DFT results

1. orthorhombic cesium mercury aluminum selenide (CsHg2AlSe4) in #23: r2SCAN+rVV10 Al–Se nearest-neighbor distance 2.40 Å, Hg–Se nearest-neighbor distance 2.48 Å, Cs–Se nearest-neighbor distance 3.63 Å
2. rhombohedral Ba-Mg-In compound Ba2Mg3In in #166: r²SCAN first-neighbor distance r(Mg–Mg) 3.24 Å, Mg–In nearest-neighbor distance 3.28 Å, Ba–In nearest-neighbor distance 3.79 Å
3. monoclinic Ba-Mg-Cu compound BaMg2Cu2 in #12: r²SCAN first-neighbor distance r(Cu–Cu) 2.52 Å, Mg–Cu nearest-neighbor distance 2.72 Å, Ba–Cu nearest-neighbor distance 3.15 Å
4. orthorhombic cesium silver neptunium chloride (CsAgNpCl6) in #74: r2SCAN+U Ag–Cl nearest-neighbor distance 2.41 Å, Np–Cl nearest-neighbor distance 2.57 Å, Cs–Cl nearest-neighbor distance 3.42 Å
5. CaAg2InCl8 in P2/m: r2SCAN+rVV10 In–Cl nearest-neighbor distance 2.51 Å, Ag–Cl nearest-neighbor distance 2.56 Å, Ca–Cl nearest-neighbor distance 2.71 Å
6. CoRhTiSe4 in Cm: r²SCAN Co–Se nearest-neighbor distance 2.43 Å, Ti–Se nearest-neighbor distance 2.46 Å, Rh–Se nearest-neighbor distance 2.50 Å
7. triclinic titanium vanadium oxide (Ti6VO12) in #2: r2SCAN+U Ti–O nearest-neighbor distance 1.89 Å, V–O nearest-neighbor distance 1.95 Å
8. rhombohedral cerium yttrium selenide (CeYSe2) in #166: r2SCAN+rVV10 Y–Se nearest-neighbor distance 2.87 Å, Ce–Se nearest-neighbor distance 3.00 Å
9. monoclinic Cl3 N2 Rb4 in #15: r2SCAN+rVV10 first-neighbor distance r(N–N) 1.17 Å, Rb–N nearest-neighbor distance 2.89 Å, Rb–Cl nearest-neighbor distance 3.16 Å
10. tetragonal calcium platinum aluminum germanide (Ca2Pt3Al4Ge) in #115: r²SCAN Pt–Al nearest-neighbor distance 2.47 Å, Al–Ge nearest-neighbor distance 2.56 Å, Ca–Al nearest-neighbor distance 3.22 Å
11. monoclinic C12H8O2N4 in #12: r2SCAN+rVV10 C–H nearest-neighbor distance 1.07 Å, C–O nearest-neighbor distance 1.23 Å, C–N nearest-neighbor distance 1.32 Å, first-neighbor distance r(C–C) 1.35 Å, first-neighbor distance r(N–N) 1.37 Å
12. hexagonal titanium niobium aluminum carbide (TiNbAlC) in #186: r²SCAN Ti–C nearest-neighbor distance 2.10 Å, Nb–C nearest-neighbor distance 2.19 Å, Ti–Al nearest-neighbor distance 2.87 Å
13. tetragonal dinickel nitride in #123: r²SCAN Ni–N nearest-neighbor distance 1.81 Å
14. Ag3CdF7 in Cm: r²SCAN Ag–F nearest-neighbor distance 2.10 Å, Cd–F nearest-neighbor distance 2.20 Å
15. Na3Sc2PaTe6 in C2/m: r2SCAN+rVV10 Sc–Te nearest-neighbor distance 2.97 Å, Pa–Te nearest-neighbor distance 3.09 Å, Na–Te nearest-neighbor distance 3.11 Å
16. orthorhombic lanthanum monogermanide in #62: r²SCAN first-neighbor distance r(Ge–Ge) 2.68 Å, La–Ge nearest-neighbor distance 3.18 Å